Simulation summary

r2SCAN predicts that the (10-1) surface plane of CaNb2O6 (space group C2/m, monoclinic) (top layer O, then O and NbO) has a surface energy σ of 0.65 J m-2.
r²SCAN+rVV10 with HSE06 band edges gives the Co_Ta defect in Rb2CuTaSe4 (space group Fddd, orthorhombic) (remark: further charges may be stable) a ZPL position for hole capture by a center of charge -2 of 2.31 eV, a Franck–Condon shift for hole capture at charge -2 of 0.23 eV, a mean phonon energy of the q → q + 1 hole-capture transition with q = -2 of 20 meV, a Huang–Rhys factor (lower bound) for hole capture in the -2 charge state of 11.8, a ΔEb (classical, nonradiative hole capture, q = -2) of 4.68 eV and a luminescence band maximum for radiative capture of a hole by the defect with charge -2 of 2.08 eV.
HSE06 predicts that the P_Si defect in β-Si3N4 (remark: some electrons of P_Si(-3) may be the host's own; shallow levels aren't counted) has a lowest stable net charge of -3 e.
r2SCAN predicts that the (11-1) surface plane of AgPdZr2F11 (space group C2/m, monoclinic) (top layer PdF2, then F, from the bulk band edges) has a valence band maximum below the vacuum level of 6.92 eV.